Formula  Space group  Case  Theory  Result
orthorhombic dicalcium germanide  Pnma, No. 62  -  r2SCAN  ΔH$_{f}$ -0.72 eV per atom
Y5Zr3N8  R-3m  neutral N vacancy  r2SCAN  change in total cell magnetization due to one vacancy 0.00 Bohr magnetons
trigonal MgBeSiC$_{2}$  P3m1, No. 156  -  HSE06  calculated energy band gap 2.19 eV
triclinic MnAl$_{30}$SiO$_{48}$  P1, No. 1  -  r2SCAN  G 157 GPa; Young's modulus 389 GPa
cubic Ra$_{2}$CeOsO$_{6}$  Fm$\bar{3}$m, No. 225  (1 0 0)-oriented surface, on: cation  r2SCAN  adsorption energy E$_{ads}$ of CO on a surface metal or metalloid cation -1.97 eV; adsorption energy E$_{ads}$ of H$_{2}$O on a surface metal or metalloid cation -0.79 eV; relative energy of adsorption ΔE$_{ad}$(CO) − ΔE$_{ad}$(H$_{2}$O) at a surface metal or metalloid ion -1.18 eV
monoclinic Ba$_{5}$SrMg$_{2}$Si$_{4}$O$_{16}$  C2/m, No. 12  (1 0 1)-oriented surface  r2SCAN  IP 3.78 eV
monoclinic CdBeTe$_{2}$  Cc, No. 9  -  HSE06  calculated energy band gap 2.71 eV
SrLa3Al4O12  R-3m  -  r2SCAN  G 115 GPa; Young's modulus 290 GPa
Mg3In2Si3O12  Pnma  -  r2SCAN  G 66 GPa; Young's modulus 166 GPa
triclinic K$_{10}$H(CH$_{3}$)(CN$_{2}$)$_{4}$  P$\bar{1}$, No. 2  -  r²SCAN+rVV10  STH binding energy 1.12 eV; hole polaron level above the VBM 2.23 eV
triclinic Na$_{14}$Cd$_{3}$Sb$_{4}$O$_{20}$  P$\bar{1}$, No. 2  -  r2SCAN  ρ$_{calc}$ 4.83 g cm⁻³; E$_{compound}$ − E$_{competing}$ phases 33 meV/atom; cohesion energy 3.78 eV per atom
triclinic Ca$_{2}$Cu$_{6}$Pt$_{7}$AuO$_{24}$  P$\bar{1}$, No. 2  -  r2SCAN  G 77 GPa; Young's modulus 205 GPa